BaIr$_{2}$Ga$_{2}$ (P4/nmm) by DFT-PBE -> magnetic moment 0.00 μ_B/atom
WMo$_{2}$O$_{9}$ (P2$_{1}$/m) by r²SCAN+rVV10 -> magnetic moment 0.00 μ_B/atom
Ba$_{2}$ScGaO$_{5}$ (Imma) by DFT-PBEsol -> magnetic moment 0.00 μ_B/atom
AgZn$_{2}$AlS$_{4}$ (I-42m) by DFT-HSE06 -> magnetic moment 0.00 μ_B/atom